Calculated properties

| Crystal | Symmetry | System | Functional | Mean distance to the nearest neighbour [Å] | Mean distance from the Ge site to its 6 nearest neighbours [Å] |
|---|---|---|---|---|---|
| SrCu3Ge4O12 | No. 204 | on the lattice of SrCu3Sn4O12 | DFT (r2SCAN) | 2.076 | 2.033 |